Simulation summary

reaction SiClOCH(CH2N(CH3)2)(CH3)* → SiOCH(CH2N(CH3)2)(CH3)* + Cl* on Ni/Si-terminated NiSi(010) (axes b < a < c) by r2SCAN+rVV10//rev-vdW-DF2 (remark: not checked against measurements) → ΔE of reaction with adsorbates at infinite separation -0.15 eV
intermediate 1 in the scission of the Ga-P bond of GaP (cluster model Ga(OH)2(H2O)-PH2) by HBr in an aqueous medium, 3 further explicit waters, etchant at 1 mol/L, its parts already together, a path on which the metal first binds the new group; at this point: with the bond whole and a new group other than water on the metal by B3LYP-D4/C-PCM → Ga-P bond distance (bond to the leaving group) 2.333 Å, new Ga–Br bond length 2.399 Å, new bond–leaving group bond angle 116 °
the asymmetric 48.9° grain boundary (1 -4 0)/(-10 -2 7) (Σ51) in CsCl-type OsAl by LAK + Landauer transport (remark: the same calculation in r2SCAN missed its lab check on pure metals' clean boundaries; a lower structure may exist) → RA product 1.89 fΩ m², 1 − T̄ for electrons incident from the (1 -4 0) grain (T̄ = mean transmission probability) 70.5 %, 1 − T̄ for electrons incident from the (-10 -2 7) grain (T̄ = mean transmission probability) 72.0 %, G/A (Landauer) 0.3770 ×10¹⁵ S/m²
(111)-oriented polar orthorhombic Hf0.5Zr0.5O2 (space group Pca2_1) between short-circuited (0001)-oriented ruthenium electrodes, 6 cation layers, ordered alloy, hcp Ru strained to match the film, abrupt interfaces, single domain, P referenced to cubic fluorite, 1/2 extra F per outermost cation at the top interface, P pointing away from that interface by RPBE on r2SCAN+rVV10 geometries (remark: not checked against measurements) → shift in the top-electrode electron injection barrier, referenced to the stoichiometric interface -0.05 eV
β-Si3N4 (space group P63/m), Tc on Si's site, in its lowest form at each charge by HSE06 (remark: the supercell may bias an open shell's anisotropy; not checked against measurements) → change in defect formation energy at -1.5% volumetric strain under hydrostatic deformation, charge state +1, Fermi level at the VBM 158 meV, change in defect formation energy at +1.5% volumetric strain under hydrostatic deformation, charge state +1, Fermi level at the VBM -158 meV, E_form(ε_biax = -2%) − E_form(ε_biax = 0), (001) plane, q = +1, EF = EV 217 meV, E_form(ε_biax = +2%) − E_form(ε_biax = 0), (001) plane, q = +1, EF = EV -293 meV, formation enthalpy change of the defect in charge state +1 with uniaxial loading along [100] to -1% strain, preferred orientation, Fermi energy at the valence-band edge -12 meV, formation enthalpy change of the defect in charge state +1 with uniaxial loading along [100] to +1% strain, preferred orientation, Fermi energy at the valence-band edge -89 meV
gaseous IrO2Cl, name: chlorodioxoiridium by CCSD(T)//ωB97X-D3(BJ) (remark: not checked against measurements) → vertical IE 10.52 eV, adiabatic ionization energy (AIE) 10.41 eV, E(neutral) − E(anion) with both at the neutral equilibrium geometry 1.95 eV, electron affinity (adiabatic) 2.51 eV, vertical photodetachment energy of the anion 2.97 eV
aqueous cleavage of the Sn-O bond of Sn(OH)3-OZn(OH)(H2O)2 (a cluster model of an oxide of In, Ga, Zn or Sn, such as IGZO or ITO) by HF, 3 additional explicit waters, etchant concentration 1 mol/L, via initial coordination of the entering group to the metal by LC-ωPBE-D3(BJ)/SMD//B3LYP-D4 (remark: this method missed its lab check; includes the metal's uptake of water; the metal may hold too few waters; forms with a further bridge, which can be much lower, were left out) → ΔG of the product complex vs. separated reactants (25 °C) -94.0 kJ mol⁻¹
atomic carbon adsorbed on ruthenium (0001) with CO preadsorbed at 9.8 per nm², cell cross-section 1.02 nm^2 by rev-vdW-DF2 → Bader net charge Q_ads -0.54 e, ΔWF on adsorption -0.09 eV, highest unscaled harmonic adsorbate frequency ω_max 582 1/cm
SiMe3Cl adsorbed on TiN(111), with a full layer of O in the places of the next N, and H on one O in three, molecular adsorption, coverage 1.08 nm⁻² by r2SCAN+rVV10 (remark: an idealized termination) → E_def(surface) 0.01 eV, adsorbate contribution to the deformation energy 0.02 eV, adsorbate-surface interaction energy E_int at the adsorbed geometry -0.63 eV, E_ads,nl (nonlocal dispersion part of the adsorption energy) -0.34 eV
amorphous InGaZnO_x (In/Ga/Zn molar ratio 2/1/3), O atom (bonded to 2 In and 2 Zn; 3.31 Å from the defect) at an O vacancy holding one H (charge -1; as H on metal; the missing O was bonded to 1 In, 2 Ga and 1 Zn; nearest metals Ga at 1.3 Å, In at 1.7 Å, Zn at 2.7 Å, Ga at 3.1 Å and Zn at 3.3 Å) by LAK on r2SCAN geometries (remark: such values missed their lab check; a learned potential made the glass; metals trap two of the electrons, and in HSE06 such forms are almost never as stable as charge +1; the sign means little, as η is near 1) → C_Q (e²qQ/h) of ¹⁷O -2.31 MHz
bare RuAl(110) surface, C atom (in C14H17Ru; bonded to 2 C and Ru, and to Ru of the surface) of reacted Ru(EtCp)2 (split into C14H17Ru (on Al and Ru) and H (on Ru)), adsorbate coverage of 1.00 per nm² by PBEsol ΔSCF on r2SCAN+rVV10 geometries (remark: not checked against measurements; other products may be lower) → C 1s core-level shift (CLS), vacuum-aligned by adding the adsorbate-free surface's work function, referenced to C bonded to H, 2 C and Ru in an isolated Ru(EtCp)2 molecule (heavy-neighbour distances 1.43, 1.43 and 2.18 Å) -0.66 eV
clean Si(111)-2×2 with adatoms, band of the twist of SiH2 bonded to C and Si (mixed with the rock of CH3 bonded to Si; one mode per cell) at the reacting site after the step SiH3CH3(g) → SiH2CH3* + H* (at an adatom and the nearest rest atom (bare Si and bare Si)), supercell cross-section 1.5 nm² by PBEsol (remark: not checked against measurements; the product may have lower forms) → infrared band strength per cell for out-of-plane polarisation 0.0 km/mol
outward diffusion of H at the Si-terminated MnP-type RhSi(011) surface, axes b < a < c, 1.3 H atoms/nm², from its most stable site 2.15 to 4.3 Å deep to that up to 2.15 Å deep by BEEF-vdW on rescaled rev-vdW-DF2 geometries (remark: not checked against measurements) → Ea (overall, without ZPE) 0.38 eV
rutile cell of 8 TiO2 formula units in which hafnium replaces 1 of the titanium atoms, commensurately strained (101) thin film on MoO2, film space group P1, ideal rutile frame, monodomain, mechanically clamped (constant strain), 0 K by LDA (remark: the same calculation in r2SCAN+rVV10 missed its lab check; for one orientation of the dopants; the cell is polar, so this may be a frozen ferroelectric's response; undoped rutile TiO2 comes out much too soft) → lowest principal value of the static dielectric constant κ 95.6, intermediate principal static relative permittivity 182, largest eigenvalue of the static dielectric tensor 205
cubic Al (space group Fm-3m, cubic), Cu-O pair (Cu on Al's site and interstitial O), supercell with 108 lattice sites by PBEsol on rescaled r2SCAN geometries (remark: not checked against measurements; takes r2SCAN's k-mesh correction, which is too large for this functional; may not be converged with the k-mesh; only an order of magnitude, with no vibrational entropy) → log10 of the equilibrium association constant K = [XY]/([X][Y]) in dilute solution at 100 °C (pair and free-solute concentrations per host atom) 1.9, log10 of the equilibrium association constant K = [XY]/([X][Y]) in dilute solution at 400 °C (pair and free-solute concentrations per host atom) 1.6
In2O3 with an amorphous structure, O atom (bonded to 3 In at 2.03 to 2.09 Å), no defects, quench #3 by r2SCAN with semicore states (remark: such values missed their lab check; a learned potential made the glass) → C_Q (e²qQ/h) of ¹⁷O 5.87 MHz